Relaxed structures from a DFT study of F on O's site next to N on O's site in ZrSiO4 (I41/amd)

They can include metastable forms, forms that only their symmetry keeps from distorting, and reference structures, such as a clean host or a free molecule. Many lattices were held, and may come from another functional. Learned potentials proposed many of the starting structures, and made any amorphous part.

A supercell with the defect (1 F, 1 N, 118 O, 30 Si and 30 Zr atoms, charge -1, net moment 1 μB), relaxed in HSE06:
180
Lattice="-9.9342 3.3114 -8.982 3.3114 9.9342 8.982 9.9342 -3.3114 -8.982" pbc="T T T"
O 0.033 0.442 -16.805
Si 0.039 1.656 -15.716
O 1.272 1.652 -14.656
O -1.137 1.66 -14.62
Zr -3.311 1.74 -14.218
O 3.32 -0.435 -13.798
O 0.01 3.757 -13.146
Zr -0.01 1.652 -12.74
O -4.546 1.676 -12.264
O -2.077 1.676 -12.265
O 2.099 1.653 -12.307
O 2.098 4.969 -11.658
Zr -0.003 4.948 -11.251
Zr 6.625 -1.667 -11.209
Si -3.311 1.662 -11.217
Si 3.315 1.653 -11.231
O 0.003 0.425 -10.804
O -6.631 2.877 -10.802
O 0.01 2.862 -10.815
O 3.319 0.437 -10.152
O 3.314 2.871 -10.154
O 3.322 7.053 -10.155
O -3.315 2.878 -10.134
Si 0 1.647 -9.734
Si 6.62 1.651 -9.728
Zr -3.314 4.971 -9.738
Zr 3.31 4.964 -9.739
O 5.409 -1.703 -9.296
O 7.839 -1.703 -9.296
O -1.22 4.92 -9.346
O 1.221 4.924 -9.347
O -5.403 4.966 -9.313
O 5.403 4.966 -9.312
O -1.219 1.65 -8.657
O 1.219 1.646 -8.657
O 5.4 1.66 -8.654
O 1.228 8.237 -8.683
Si 0 4.903 -8.279
Si 6.624 -1.711 -8.202
Zr -3.31 1.661 -8.233
Zr 3.308 1.655 -8.235
Si -6.617 4.967 -8.235
Zr 3.314 8.285 -8.237
O 3.294 -0.438 -7.822
O -3.318 3.752 -7.817
O 3.313 3.752 -7.824
O -3.299 6.188 -7.817
O 3.301 6.186 -7.818
O 0 6.145 -7.251
O 6.623 -0.435 -7.197
O -6.61 3.748 -7.16
O 0.001 3.716 -7.182
O 6.617 3.753 -7.155
O -6.609 6.187 -7.162
O 6.617 6.191 -7.158
Zr 0.002 8.166 -6.771
Zr -0.003 1.656 -6.722
Zr 6.618 1.651 -6.732
Si -3.311 4.968 -6.74
Si 3.312 4.967 -6.742
O -4.531 1.657 -6.313
O -2.101 1.653 -6.317
O 2.091 1.652 -6.317
O 4.518 1.669 -6.325
O 8.724 1.663 -6.33
O -4.525 8.274 -6.315
O -2.096 8.333 -6.334
O 2.101 8.331 -6.336
O 4.531 8.274 -6.313
O -2.1 4.949 -5.664
O 2.102 4.949 -5.666
O -4.526 4.972 -5.662
O 4.529 4.977 -5.666
O 8.712 4.975 -5.657
Zr -0.001 5.022 -5.26
Si -3.314 1.655 -5.234
Si 3.308 1.66 -5.24
Si 9.936 1.655 -5.25
Zr -6.61 4.968 -5.236
Zr 6.615 4.986 -5.242
Si -3.3 8.281 -5.242
Si 3.304 8.28 -5.243
N 0.001 7.059 -4.926
O -0.01 0.43 -4.807
O 6.615 0.547 -4.848
O -0.004 2.861 -4.82
O 6.616 2.943 -4.807
O -6.615 7.061 -4.825
O 6.627 7.073 -4.818
F 0.003 9.512 -4.576
O 3.298 0.451 -4.154
O -3.315 2.869 -4.154
O 3.315 2.878 -4.162
O 9.931 2.875 -4.176
O -3.299 7.059 -4.168
O 3.301 7.06 -4.168
O 3.31 9.485 -4.151
O -3.306 9.486 -4.15
Si -0.006 1.658 -3.739
Si 6.615 1.716 -3.746
Zr -3.298 4.963 -3.744
Zr 3.3 4.969 -3.747
Zr 9.929 4.963 -3.743
Si 0.002 8.101 -3.676
Si -6.618 8.277 -3.748
Si 6.629 8.285 -3.737
O -5.397 4.966 -3.321
O -1.226 4.954 -3.306
O 1.225 4.954 -3.306
O 5.398 4.992 -3.321
O 7.838 4.985 -3.317
O -1.221 1.651 -2.654
O 1.211 1.655 -2.657
O 5.403 1.682 -2.659
O 7.834 1.684 -2.67
O -5.404 8.271 -2.668
O 5.411 8.279 -2.661
O 7.845 8.28 -2.657
O -1.218 8.249 -2.622
O 1.22 8.249 -2.621
Zr 3.307 1.655 -2.245
Si 0 4.956 -2.243
Si 6.616 4.977 -2.246
Zr -3.315 8.276 -2.239
Zr 3.319 8.276 -2.237
O -3.314 3.737 -1.814
O 3.315 3.75 -1.826
O 9.932 3.73 -1.846
O -3.317 6.178 -1.827
O 3.315 6.186 -1.823
O 9.936 6.166 -1.832
O -3.315 10.367 -1.82
O -0.006 3.743 -1.16
O 6.611 3.757 -1.172
O 0.003 6.176 -1.162
O 6.62 6.189 -1.163
O -0.001 10.374 -1.155
Si 9.935 4.941 -0.764
Si -3.311 11.589 -0.75
Zr -0.001 1.65 -0.743
Si 3.313 4.966 -0.75
Zr 0 8.282 -0.723
Zr 6.628 8.28 -0.739
O 2.1 1.658 -0.33
O -2.098 8.28 -0.318
O 2.094 8.28 -0.318
O 4.526 8.277 -0.327
O 8.709 4.929 0.3
O -2.093 4.974 0.326
O 2.096 4.965 0.328
O 4.529 4.969 0.331
O -4.527 11.589 0.332
O -2.095 11.589 0.331
Zr -0.003 4.961 0.745
Zr 6.625 4.978 0.747
Si -3.318 8.279 0.753
Si 3.311 8.279 0.755
O 0.019 2.87 1.162
O 0 7.063 1.173
O 6.594 7.07 1.162
O -0.003 9.497 1.176
O 3.303 7.057 1.825
O 3.303 9.496 1.831
O 9.936 7.009 1.867
Zr 3.316 4.966 2.241
Si 6.587 8.284 2.25
Zr -3.311 11.596 2.247
Si -0.005 8.279 2.251
O 1.222 4.962 2.66
O 1.21 8.277 3.328
O 5.355 8.277 3.31
O 7.762 8.293 3.346
Zr 3.304 8.278 3.749
O 3.314 6.181 4.158
O 0 10.371 4.825
Zr 6.635 8.283 5.225
O 2.091 8.27 5.664
O 4.529 8.274 5.657
Si 3.315 8.272 6.734
O 3.314 9.488 7.814
